Simulation summary

compound; case; theory; Si-Si distance at the transition state (a bond that the reaction forms) [Å]; H-Si distance at the transition state (a bond that the reaction forms) [Å]; Si-H distance at the transition state (a bond that the reaction breaks) [Å]; lower bound on the transition state's imaginary frequency [cm-1]
otherwise H-covered Si(110); reaction Si2H6(g) → Si2H5* + H* (dissociative adsorption) at two top atoms that face each other across a trough (bare Si and bare Si), 1.25 nm² cell; r2SCAN+rVV10; 3.11; 2.13; 1.58; 426